- bare Ru(0001) versus amorphous SiO2 with 4.1 F per nm², initial uptake of tricarbonyl(trimethylenemethane)ruthenium after the inhibitor aniline (100 Pa; a layer with a one-molecule gap in each cell wherever it stays), precursor at 10 Pa: transition-state theory on rev-vdW-DF2//r²SCAN+rVV10 (no better than guessing on published processes) (remark: this method missed its lab check on sticking probabilities; first steps on ideal surfaces, not a film's selectivity; one patch of a glass that a learned potential made; the slab has a lower form; this approach missed its lab check on selectivity; uptake on Ru(0001) may be too high; uptake on fluorinated SiO2 may be too low) log10 of the uptake rate on Ru(0001) over that on fluorinated SiO2 (150 °C) 22.4, log10 of the uptake rate on Ru(0001) over that on fluorinated SiO2 (250 °C) 18.8, log10 of the uptake rate on Ru(0001) over that on fluorinated SiO2 (350 °C) 16.3